Calculated properties

| Formula | Symmetry | System | Functional | Remark | Result |
|---|---|---|---|---|---|
| Pt3SSe5 | P3m1, trigonal | neutral Pt vacancy (site 3 of 3), calculated in a cell of 36 atoms | LDA | - | average DOS within approximately ±0.4 eV of the Fermi level 0.354 states/eV per atom |
| Ti2Si2N4SO | Cm | - | PBE0 | - | calculated Eg 3.79 eV |
| TaW2N3 | P-6m2, hexagonal | O at the N position (site 3 of 4), 16.7% O substitution | PBEsol | - | a-axis length 2.870 Å; unit-cell edge length c 19.16 Å; mean distance between the dopant and its 6 nearest neighbours 2.418 Å; atomic volume change ΔΩ/Ω0 10.71 % |
| Y2TaNbO8 | C2 | neutral Y vacancy (site 1 of 2), 24-atom cell | r2SCAN | - | mean outward relaxation of the nearest neighbours around the defect 0.147 Å; maximum change in position of a host atom 0.275 Å |
| CsHClF | Ima2, orthorhombic | (010) face, 3.4 Å thick film | PBEsol | - | electron affinity χ 1.52 eV |
| Cd2HgSTe2 | Imm2, orthorhombic | (010) face, 4.5 Å thick film | PBEsol | - | E_vac − E_VBM 5.27 eV |
| InAlNSb | R3m | neutral Al interstitial, 28-atom cell | PBE | - | average DOS within approximately ±0.4 eV of the Fermi level 0.224 states/eV per atom |
| VCoSi | F-43m, cubic | (110) face, 7.7 Å thick film | r2SCAN | - | workfunction 4.43 eV |
| NbWMoSi6 | Fmm2, orthorhombic | (100) face, 4.6 Å thick film | PBEsol | - | average DOS within approximately ±0.2 eV of the Fermi level 0.672 states/eV per atom |
| Ba2Zr7O16 | R-3, rhombohedral | Ta at the Zr position (6-fold site), 1 out of 7 | RPBE | - | substitutional energy 2.62 eV |
| InGa2As3 | P3m1, trigonal | C at the As position (site 5 of 6), 1 out of 18 | SCAN | doubtful: it includes the strain energy of another functional's geometry | substitutional energy 2.40 eV |
| chalcopyrite zinc tin antimonide | - | (110) face, 4.4 Å thick film | SCAN | - | E_vac − E_VBM 4.83 eV |